- Ag4Al (space group Cmmm, #65): GGA-PBEsol calculated band gap 0.00 eV